Computed values

amorphous HfO$_2$ surface with an OH density of 6.7 nm⁻², reaction HfCl4 → HfCl3* + Cl* at a full inhibitor layer of dichlorodimethylsilane (bound by SiMe2Cl2 + H* → SiC2H6Cl* + HCl; 3.3 per nm²), less one molecule per cell,, 1.19 nm² surface unit cell, gas-phase pressure of 10 Pa by transition-state theory on HSE06-D3(BJ)//r²SCAN+rVV10 (remark: not checked against measurements; an unconfirmed saddle; one patch of a glass that a learned potential made; the product can fall back, so it assumes a further step that takes 1 s; with estimated vibrations) -> log10 of the net rate per site in s⁻¹, ignoring competing reactions (150 °C) 0.0, log10 of the net rate per site in s⁻¹, ignoring competing reactions (250 °C) -0.7, log10 of the net rate per site in s⁻¹, ignoring competing reactions (350 °C) -2.7